{"formula": "cubic PtRhSi", "sg": "F-43m", "case": "neutral silicon vacancy defect, 48-atom cell", "xc": "DFT-LDA", "DOS near EF (about ±0.4 eV) [states/eV per atom]": 0.423}